The (10-12) surface of Er₃As₂Te [P-3m1, trigonal] was studied in r²SCAN (remark: on (10−12), with the saddle 0.23 eV below the gas), where its r2SCAN activation energy for H₂O dissociation from the gas phase equals 0.00 eV.

Within r²SCAN, the (10-10) surface of Nb₂Fe₃Co [P6₃/mmc, hexagonal] (remark: on (10−10), with the saddle 0.51 eV below the gas) is found to have a r2SCAN activation energy for H₂O dissociation from the gas phase of 0.00 eV.

The (0001) surface of Ti₅Al₂C₃ [R-3m, rhombohedral] was studied in r²SCAN (remark: on the Al side of (0001), with the saddle 0.10 eV below the gas), where its r2SCAN activation energy for H₂O dissociation from the gas phase equals 0.00 eV.

Within r²SCAN, the (0001) surface of η-Hf3N2 [R-3m] (remark: on (0001), with the saddle 0.73 eV below the gas) is found to have a r2SCAN activation energy for H₂O dissociation from the gas phase of 0.00 eV.

Within r²SCAN, the (102) surface of Ru₃Si [P4/mmm, tetragonal] (remark: on (102), next to Ru) is found to have a r2SCAN activation energy for H₂O dissociation from the gas phase of 0.28 eV, a H₂O dissociation barrier relative to the adsorbed molecule at the r2SCAN level of 0.77 eV, an E_TS for H₂O dissociation in r2SCAN of 0.28 eV and a DFT-r2SCAN energy of side-by-side H₂O dissociation products of -0.90 eV.

The (131) surface of ZrTi₅C₆ [C2/m, monoclinic] was studied in r²SCAN (remark: on (131), with the saddle 0.35 eV below the gas), where its r2SCAN activation energy for H₂O dissociation from the gas phase equals 0.00 eV.

Within r²SCAN, the (023) surface of Zr₄BN₂ [Cmcm, orthorhombic] (remark: on (023), with the saddle 1.20 eV below the gas) is found to have a r2SCAN activation energy for H₂O dissociation from the gas phase of 0.00 eV.

The (10-1) surface of Li₄CoSbO₆ [C2, monoclinic] was studied in r²SCAN (remark: on (10−1), with the saddle 0.46 eV below the gas), where its r2SCAN activation energy for H₂O dissociation from the gas phase equals 0.00 eV.

Within r²SCAN, the (100) surface of rock-salt HfN [Fm-3m] (remark: on (100), with the saddle 0.43 eV below the gas) is found to have a r2SCAN activation energy for H₂O dissociation from the gas phase of 0.00 eV.

Within r²SCAN, the (100) surface of A15 Nb₃Ir (remark: on the Nb side of (100), with the saddle 0.76 eV below the gas) is found to have a r2SCAN activation energy for H₂O dissociation from the gas phase of 0.00 eV.

The (10-12) surface of Ni2ZrGe [P63/mmc] was studied in r²SCAN (remark: on (10−12), with the saddle 0.76 eV below the gas), where its r2SCAN activation energy for H₂O dissociation from the gas phase equals 0.00 eV.

The (10-10) surface of Sc₄AsTe₃ [P6₃/mmc, hexagonal] was studied in r²SCAN (remark: on (10−10), with the saddle 0.30 eV below the gas), where its r2SCAN activation energy for H₂O dissociation from the gas phase equals 0.00 eV.

The (010) surface of Fe₂Co₁₃ [C2/m, monoclinic] was studied in r²SCAN (remark: on (010), nearest to Co and Fe), where its r2SCAN activation energy for H₂O dissociation from the gas phase equals 0.20 eV, its H₂O dissociation barrier relative to the adsorbed molecule at the r2SCAN level equals 0.78 eV, its E_TS for H₂O dissociation in r2SCAN equals 0.2 eV and its DFT-r2SCAN energy of side-by-side H₂O dissociation products equals -1.14 eV.

Within r²SCAN, the (111) surface of VCrIr2 [P4/mmm] (remark: on (111)) is found to have a r2SCAN activation energy for H₂O dissociation from the gas phase of 0.00 eV.

The (101) surface of HfCoSi [Pnma] was studied in r²SCAN (remark: on (101), with the saddle 1.07 eV below the gas), where its r2SCAN activation energy for H₂O dissociation from the gas phase equals 0.00 eV.

Within r²SCAN, the (111) surface of PdGaSn [F-43m, cubic] (remark: on the Ga side of (111), O next to Ga, H to Pd) is found to have a r2SCAN activation energy for H₂O dissociation from the gas phase of 0.46 eV, a H₂O dissociation barrier relative to the adsorbed molecule at the r2SCAN level of 0.87 eV and an E_TS for H₂O dissociation in r2SCAN of 0.464 eV.